Simulation summary

* polar Pca2₁ phase of HfO2 with 3.12 cat.% Mg and compensating vacancies on 1.56% of O sites, (001) film at -1% biaxial strain, one quasi-random Hf31MgO63 cell: r2SCAN+rVV10 mean Z* of Mg 2.26 e, mean Z* of Hf 5.17 e, mean Z* of O -2.58 e
* amorphous SiO2 with 4.1 OH per nm², N atom (bonded to 2 C and Al, and to Si of the surface) of intact adsorbed Al(NMe2)3, coverage 0.69 per nm²: r2SCAN+rVV10 (remark: one small patch, and a learned potential made the glass; the surface is metastable, as it has a lower form; at best metastable, as a reacted form is lower) internuclear distance of the nitrogen-carbon bond 1.48 Å, internuclear distance of the nitrogen-aluminum bond 1.91 Å, adsorbate–substrate bond distance d(N–Si) 2.07 Å, vertical position with respect to the top non-H surface atom prior to adsorption 0.5 Å